Q: What does transition-state theory on optB88-vdW//r2SCAN+rVV10 give for MoCl5 adsorbed on a full inhibitor layer of (dimethylamino)dimethyl(3,3,3-trifluoropropyl)silane (bound by SiMe2(C2H4CF3)(NMe2) + H* → SiC5H10F3* + C2H7N; 2.1 per nm²) on a-SiO2 with a surface OH coverage of 4.1 per nm² (at a gas pressure of 10 Pa, in a 1.45 nm² simulation cell) (remark: not checked against measurements; one patch of a glass that a learned potential made; the slab has a lower form; with estimated vibrations)?
A: The log10 of the equilibrium fractional coverage by the intact molecule, ignoring reactions (400 °C) is -7.5.

Task: estimate the transition-state theory on rev-vdW-DF2//r2SCAN+rVV10 result for tetrakis(dimethylamido)hafnium adsorbed on a full inhibitor layer of hexanethiol (bound by HexSH → C6H13S* + ½ H2; 6.1 per nm²) on clean tungsten (110) surface (at a gas pressure of 10 Pa, in a 1.48 nm² simulation cell) (remark: not checked against measurements; with estimated vibrations).
Answer: log10 of the equilibrium fractional coverage by the intact molecule, ignoring reactions (250 °C) -11.8

Task: estimate the transition-state theory on r2SCAN+rVV10 result for HfCl4 adsorbed on a full inhibitor layer of p-toluidine (bound by toluidine → C7H8N* + ½ H2; 1.9 per nm²), less one molecule per cell, on clean ruthenium (0001) surface (at a gas pressure of 10 Pa, in a 1.57 nm² simulation cell) (remark: not checked against measurements; with estimated vibrations).
Answer: log10 of the equilibrium fractional coverage by the intact molecule, ignoring reactions (250 °C) 0.0

Q: What does transition-state theory on ωB97M-V//r2SCAN+rVV10 give for MoO2Cl2 adsorbed on a full inhibitor layer of (dimethylamino)trimethylsilane (bound by SiMe3(NMe2) + F* → C2H6N* + SiC3H9F; 2.5 per nm²), less one molecule per cell, on a-HfO2 with 6.7 F/nm² (at a gas pressure of 10 Pa, in a 1.19 nm² simulation cell) (remark: not checked against measurements; one patch of a glass that a learned potential made; the slab has a lower form; with estimated vibrations)?
A: The log10 of the equilibrium fractional coverage by the intact molecule, ignoring reactions (400 °C) is -4.5.

Q: What does transition-state theory on r2SCAN+rVV10 give for MoO2Cl2 adsorbed on a full inhibitor layer of acetic acid (bound by AcOH → C2H3O2* + ½ H2; 6.7 per nm²), less one molecule per cell, on bare Cu(111) (1.48 nm² cell, gas at 10 Pa) (remark: not checked against measurements; a small barrier may precede the bound state; the inhibitors move aside, over an unknown barrier; with estimated vibrations)?
A: The log10 of the equilibrium fractional coverage by the intact molecule, ignoring reactions (400 °C) is -0.6.

Task: estimate the transition-state theory on r2SCAN+rVV10 result for dicarbonyl(cyclopentadienyl)(ethyl)ruthenium adsorbed on a full inhibitor layer of acetylacetone (enol) (bound by Hacac → C5H7O2* + ½ H2; 3.4 per nm²), less one molecule per cell, on clean TiN(100) surface (at a gas pressure of 10 Pa, in a 1.78 nm² simulation cell) (remark: not checked against measurements; its electronic state is in doubt; with estimated vibrations).
Answer: log10 of the equilibrium fractional coverage by the intact molecule, ignoring reactions (250 °C) -10.0

Task: estimate the transition-state theory on r2SCAN+rVV10 result for bis(acetylacetonato)dioxomolybdenum adsorbed on a full inhibitor layer of acetic acid (bound by AcOH + OH* → C2H3O2* + H2O; 5.4 per nm²), less one molecule per cell, on a-Al2O3 with a surface OH coverage of 7.2 per nm² (at a gas pressure of 10 Pa, in a 1.11 nm² simulation cell) (remark: not checked against measurements; one patch of a glass that a learned potential made; the reference layer relaxed to a lower form; the slab has a lower form; with estimated vibrations).
Answer: log10 of the equilibrium fractional coverage by the intact molecule, ignoring reactions (250 °C) -4.0

Q: What does transition-state theory on optB88-vdW//r2SCAN+rVV10 give for Mo(CO)6 adsorbed on a full inhibitor layer of diethyl sulfide (bound by Et2S → C2H5S* + C2H5*; 2.6 per nm²), less one molecule per cell, on bare Mo(110) (1.54 nm² cell, gas at 10 Pa) (remark: not checked against measurements; the adsorbed molecule has taken so much charge that it has all but reacted; the inhibitors move aside, over an unknown barrier; the reference layer relaxed to a lower form; with estimated vibrations)?
A: The log10 of the equilibrium fractional coverage by the intact molecule, ignoring reactions (250 °C) is 0.0.

Q: What does transition-state theory on r2SCAN+rVV10 give for H2 adsorbed on a full inhibitor layer of butanethiol (bound by BuSH + OH* → C4H9S* + H2O; 3.8 per nm²) on disordered RuO2 on Ru(0001) with an OH density of 3.8 nm⁻² (ruthenium native-oxide model) (at a gas pressure of 10 Pa, in a 1.57 nm² simulation cell) (remark: this method missed its lab check on layers' densities and losses; a structure isn't fully relaxed; one patch of a glass that a learned potential made)?
A: The log10 of the equilibrium fractional coverage by the intact molecule, ignoring reactions (250 °C) is -7.6.